DFT results

We ran r2SCAN+U on MnFe2HfO6 in R3 and found that its calculated smallest direct band-gap energy Eg,dir is 2.00 eV.